Computed values

Task: estimate the HSE06 ΔSCF on r²SCAN+rVV10 geometries result for a C atom (bonded to 3 H and C; C-C 1.52 Å) of intact adsorbed Hf(NEtMe)4 on fluorinated m-HfO2(-111) slab with 18.3 F atoms per nm² of surface (coverage 0.76 per nm²) (remark: its lab check passed, but had no case like this; the surface is metastable, as it has a lower form; a bond of the surface opens).
Answer: EB(C 1s) (adsorbate-free surface E_vac = 0, calibrated to one experimental line) 291.84 eV

Task: estimate the r²SCAN ΔSCF on r²SCAN+rVV10 geometries result for a C atom (in a molecule with no bond to the surface; bonded to 4 C) of intact adsorbed tBuCOOH on α-cristobalite SiO2(101) surface with 2.4 OSi(CH3)3 and 2.4 OH groups per nm² (coverage 0.61 per nm²) (remark: its lab check passed, but had no case like this; one of several forms of this termination; at best metastable, as a reacted form is lower).
Answer: EB(C 1s) (adsorbate-free surface E_vac = 0, calibrated to one experimental line) 290.54 eV